At the r2SCAN+rVV10 level, the band of the C-C stretch of CH bonded to two C and Ir (mixed with the scissor of CH2 bonded to two C; bend of CH bonded to two C and Ir; one mode per cell) at the reacting site after the step O-H* + Ir(MeCp)(chd) → O-Ir(chd)* + MeCpH (chd = 1,3-cyclohexadiene) on alpha-cristobalite SiO2 (101) surface carrying 4.9 × 10¹⁴ single silanols/cm² (lateral cell size 1.6 nm²) (remark: the product may have lower forms) shows an average length of the bonds undergoing the stretching vibration of 1.422 angstrom, a k∥ (Cartesian, interatomic, along the bond) of 30.2 eV/Å² and a participation of the named motion in the band of 49 %.
At the rev-vdW-DF2 level, the band of the Si-N stretch of NH2 bonded to Hf and Si (3 modes per cell) at the reacting site before the step N-H* + N-Hf(NH2)3* → (N)2Hf(NH2)2* + NH3 (earlier: HfCl4 binds at N-H and loses Cl as HCl, then NH3 replaces the grafted group's Cl with NH2, releasing HCl (three times)) on NH2/NH-terminated β-Si3N4(0001) (6.0 NH2 nm⁻², 6.0 NH nm⁻²) (lateral cell size 1.5 nm²) shows an average length of the bonds undergoing the stretching vibration of 1.779 angstrom.
At the rev-vdW-DF2 level, the band of the C-C stretch of CH3 bonded to C (mixed with the rock of CH3 bonded to C; the lower in wavenumber of 2 such; one mode per cell) at the reacting site after the step OH* + EtSH → SEt* + H2O on hydroxyl-terminated monoclinic HfO2(-111) with 2.3 terminal and 2.3 bridged OH per nm² (lateral cell size 1.3 nm²) (remark: the product may have lower forms) shows an average length of the bonds undergoing the stretching vibration of 1.523 angstrom.